Formula & Symmetry & Method & Ratio of absorption cross-section to particle volume for a small sphere suspended in water at wavelengths of 400 to 700 nm [μm²/μm³] & Ratio of absorption cross-section to particle volume for a small sphere suspended in water at wavelengths of 700 to 1350 nm [μm²/μm³] \\
\hline
tetragonal Cu$_{3}$Y$_{2}$La & P4/mmm, tetragonal & r2SCAN meta-GGA & 25 & 6.9 \\